| Crystal | Symmetry | System | Functional | Result |
|---|---|---|---|---|
| ScAlN₂ | P4̄m2, #115 | -1.6% biaxial strain in the (001) plane | PET-MAD-S 1.6+D3(BJ) (machine-learned potential) | min. optical phonon freq. at Γ (imag. as negative) 274.6 cm-1 |
| A15 V3Ge | Pm-3n | on the lattice of V3Si | LAK | DOS within ~0.2 eV of EF 1.107 states/eV per atom; spin polarisation of the electronic states near the Fermi level -28.54 %; largest atomic spin magnetic moment 0.166 μB |